First-principles data

a-SiO2 with a free-OH surface coverage of 1.4 groups/nm², etch step (*O)3SiF + HF(g) + HF(g) → (*O)2SiF2 + *OH + HF(g) (HF breaking the Si-O back bond, with a second HF as the proton's relay), fourfold-coordinated Si, initially 1.58 Å from F and 1.63/1.63/1.65 Å from its O neighbors, 1.65 Å bond dissociates, 1.45 nm² simulation cell by rev-vdW-DF2//r2SCAN+rVV10 (remark: r2SCAN+rVV10 missed its lab check on barriers; a lower path may exist; one patch of a glass that a learned potential made; one site of one small amorphous model; other bonds change too; the surface is metastable, as it has a lower form) -> transition-state energy (relative to the separated reactants) 0.23 eV, reverse barrier (from the adsorbed products) 2.46 eV